Calculated properties

Q: What does LDA give for ordered WSe1.5Te0.5 (space group P3m1)?
A: The calculated largest eigenvalue gap in the neighborhood of the Fermi level is 0.828 eV and the calculated HOMO-LUMO gap is 0.828 eV.